First-principles data

formula	symmetry	case	functional	remark	result
Si(001)-(2×1) surface terminated with hydrogen except at the reaction site	-	band of the umbrella of SiH3 bonded to Ge (mixed with the umbrella of SiH3 bonded to Si; one mode per cell) at the reacting site after the step Si2H6(g) → SiH3* + SiH3* (at the two atoms of one dimer (bare Si and bare Ge)), A_cell = 2.4 nm²	r2SCAN+rVV10	the product may have lower forms	band position (harmonic approximation) 849 cm⁻¹; harmonic wavenumber after deuteration (H → D) 630 cm⁻¹
alpha-quartz SiO2	P3221	B on Si's site next to interstitial Cu, charge 0, C1 symmetry, local vibrational mode: the 4th highest of 4, in a phonon gap	DFT-r2SCAN	its lab check passed, but had no case like this; may lie within the host's longitudinal optical band	harmonic wavenumber ν̃ 895 cm⁻¹; harmonic LVM frequency for ¹⁰B instead of ¹¹B at the defect B site 921 cm⁻¹